Calculated properties

Compound & Space group & Case & Functional & Remark & Result \\
\hline
Y2Co2Zn & Immm & - & DFT (r2SCAN) & - & energy of formation -0.16 eV per atom \\
intermetallic Ca$_{2}$PtPd & #225 & (110) surface, 7.3-Å-thick slab & DFT (r2SCAN) & doubtful & density of states within about 0.2 eV of the Fermi level 0.288 states/eV per atom \\
In2Ga5P2As5 & P1 & Al substituting for In (next to 4 As), 1 in 4 & DFT-PBEsol & - & substitution energy -0.56 eV \\
intermetallic Y$_{2}$Pt$_{4}$InGa$_{3}$ & #115 & V$_{Pt}^{0}$ center (site 3 of 3), supercell size: 30 atoms & DFT (r2SCAN) & - & density of states within about 0.4 eV of the Fermi level 0.458 states/eV per atom \\
Ba3FeSb2O6 & P-3m1 & (10-10) surface, 15.0 Å film & vdW-DF & not the ground state & density of states within about 0.2 eV of the Fermi level 0.375 states/eV per atom; spin polarisation near the Fermi level -47.74 %; largest spin moment on one atom 3.628 μB \\
Pd2SeS3 & P21 & - & MS-PBEl & - & computed band gap 0.46 eV \\
Sn3Si3CGe5 & Cm & neutral Sn vacancy (next to 1 C), 36-atom cell & DFT-PBEsol & - & density of states within about 0.4 eV of the Fermi level 0.213 states/eV per atom \\
rubidium uranium gold telluride (RbUAuTe$_{3}$) & #63 & (110) surface, 8.3-Å-thick slab & PET-OMat-S (machine-learned potential) & - & surface energy 0.31 J/m² \\